rev-vdW-DF2 gives the step in which adsorbed MoCl5 and adsorbed Zn react to give adsorbed MoCl4 and adsorbed ZnCl on Mo(110) (remark: this method puts whole depositions too far uphill) an energy change of the surface reaction, each species adsorbed on its own of -0.72 eV. RPBE//rev-vdW-DF2 predicts that the reaction Ru(CH2CHCH2)2* + O* → Ru(CH2CHCH2)* + CH2CHCH2O* on Ru(0001) (remark: this method puts whole depositions too far uphill) has an energy change of the surface reaction, each species adsorbed on its own of 0.26 eV. r2SCAN+rVV10 gives the reaction Hacac → C5H7O2* + H* (by C-H scission; Hacac = acetylacetone (enol)) on bare Cu(111) (0.88 nm² cell) (remark: not checked against measurements) a ΔE_r for forming the adsorbed products from the non-interacting reactants of -0.78 eV. rev-vdW-DF2 predicts that the reaction TaCp(CO)4* + H* → Ta(CO)4* + CpH* on Al-terminated Al3Ta(110) (remark: this method puts whole depositions too far uphill) has an energy change of the surface reaction, each species adsorbed on its own of -0.98 eV. optB88-vdW//rev-vdW-DF2 gives the reaction SiOCH(CH2N(CH3)2)(CH3)* → dmap* + Si* on Ni/Si-terminated NiSi(111) (dmap: 1-dimethylamino-2-propoxide) (remark: not checked against measurements) an energy change of the surface reaction, each species adsorbed on its own of -0.23 eV. optB88-vdW//rev-vdW-DF2 gives the reaction Al(N(CH3)2)I2* → AlI2* + N(CH3)2* on Al-terminated γ-TiAl(110) (remark: this method puts whole depositions too far uphill) an energy change of the surface reaction, each species adsorbed on its own of 0.28 eV. HSE06-D3(BJ)//r2SCAN+rVV10 predicts that the etch step F2(g) → F (on a further H) + F (on the site's neighbour Si), with the surface's Si-H parted, which frees HF (the first reaction of F2 near the Si-Si chain bond of (*Si)(*SiH)2SiF) on Si(110), with one H on each top Si atom (1.25 nm² cell) (remark: not checked against measurements) has an E(product) − E(separated reactants) of -6.88 eV. rev-vdW-DF2//r2SCAN+rVV10 predicts that the reaction C2H5O* + H* → EtOH at a full inhibitor layer of ethanol (bound by EtOH + OH* → C2H5O* + H2O; 3.4 per nm²) on non-crystalline SiO2 with 4.1 surface OH groups per square nanometer (slab cell with a surface area of 1.45 nm²) (remark: r2SCAN+rVV10 missed its lab check on layers' densities and losses; one patch of a glass that a learned potential made; the slab has a lower form) has a ΔE_r (gaseous product desorbed) of 2.04 eV. RPBE//r2SCAN+rVV10 predicts that the reaction O-H* + (O)2Hf(NMe2)2* → (O)3Hf(NMe2)* + HNMe2 (later ligand exchange; following O-H* + Hf(NMe2)4 → O-Hf(NMe2)3* + HNMe2 and then O-H* + O-Hf(NMe2)3* → (O)2Hf(NMe2)2* + HNMe2; the grafted Hf is bonded to three O of the surface) on hydroxylated monoclinic-phase HfO2 (001), bridging OH site density 7.6 per nm² (lateral cell area of 1.06 nm²) (remark: not checked against measurements; may be largely strain) has a net reaction energy to the desorbed, separated products of -0.89 eV, a ΔE_rxn (adsorbed products, before desorption) of -1.10 eV and an energy of desorption of the gaseous product of 0.21 eV. rev-vdW-DF2//r2SCAN+rVV10 gives the reaction [C4H9O3P]H* + Hf(NMe2)4 → [C4H9O3P]Hf(NMe2)3* + HNMe2 (Hf(NMe2)4 = tetrakis(dimethylamido)hafnium) at a full inhibitor layer of butylphosphonic acid (bound by BuPO3H2 + OH* → PC4H10O3* + H2O; 5.4 per nm²), less one molecule per cell, on non-crystalline Al2O3 with 7.2 surface OH groups per square nanometer (slab cell with a surface area of 1.11 nm²) (remark: not checked against measurements; one patch of a glass that a learned potential made; the reference layer relaxed to a lower form; the slab has a lower form) a ΔE_r for forming the adsorbed products from the non-interacting reactants of -1.93 eV and an overall reaction energy, separated reactants to separated products of -1.71 eV. r2SCAN on r2SCAN+rVV10 geometries predicts that the reaction Si-CH3 + NH3 → Si-NH2 + CH4 of one molecule with one Si-CH3 bond in organosilicate glass (SiCOH) with one methyl group to each Si (modelled as Si22C22O33H66) (mean over 3 typical bonds) (remark: the same calculation in r2SCAN+rVV10 missed its lab check on reaction energies; the glass is a bond-switching model) has a reaction energy (relative to the gas-phase molecule and pristine glass, by-product in the gas phase, negative if exothermic) of -0.74 eV. ωB97M-V//r2SCAN+rVV10 gives the reaction SiH2* → Si* + H2(g) (elimination from an adsorbed fragment; the group's H leaves with one of its own H atoms) bridging the two atoms of one dimer (Ge and Ge) on Ge-monolayer-covered Si(001)-(2×1), H-terminated except at the reaction site (lateral cell area of 2.36 nm²) (remark: not checked against measurements) a net reaction energy to the desorbed, separated products of 1.64 eV, a ΔE_rxn (adsorbed products, before desorption) of 1.59 eV and an energy of desorption of the gaseous product of 0.05 eV. optB88-vdW//r2SCAN+rVV10 predicts that the reaction N-H* + HfCp(NMe2)3 → N-Hf(C5H5)(NMe2)2* + HNMe2 (HfCp(NMe2)3 = (cyclopentadienyl)tris(dimethylamido)hafnium) at a full inhibitor layer of acetylacetone (enol) (bound by Hacac + NH2* → C5H7O2* + NH3; 3.4 per nm²), less one molecule per cell, on amorphous Si3N4 with 4.3 NH2 and 4.3 NH per nm² (1.16 nm² cell) (remark: not checked against measurements; its edge-sharing tetrahedra may be unusually reactive; one patch of a glass that a learned potential made; the slab has a lower form) has an overall reaction energy, separated reactants to separated products of 0.52 eV. r2SCAN+rVV10//rev-vdW-DF2 predicts that breakdown of CH3NC(CH3)(O)NCH3 already adsorbed on rhodium (111) into CH3NC(CH3)O* and CH3N* (remark: not checked against measurements; the slab's lower magnetic state isn't used) has an energy change of the surface reaction, each species adsorbed on its own of -1.69 eV.